Simulation summary

We ran r²SCAN on Na2SnF6 (sodium hexafluorostannate(IV)) in P42/mnm and found that its mean longitudinal optical phonon energy ħω_LO is 44 meV.